Calculated properties

| Compound | Case | Theory | Remark | Spacing of the (q/q−1) and (q+1/q) charge transition levels, U_eff = ε(q/q−1) − ε(q+1/q), at q = -2 [eV] | Spacing of the (q/q−1) and (q+1/q) charge transition levels, U_eff = ε(q/q−1) − ε(q+1/q), at q = -3 [eV] |
|---|---|---|---|---|---|
| Si-site vacancy in the interface region of SiO2 on a 4H-SiC(1-100) substrate | 4H-SiC, 1.1 Å in from interface 2, bonding 3 C + 1 O | HISS | one site in one model; includes a wider rearrangement of the stack; its rebonding leaves an atom further out short of a bond; not converged with the cell's size; a broken-symmetry spin state; the same calculation in HSE06 missed its lab check | 0.62 | 1.00 |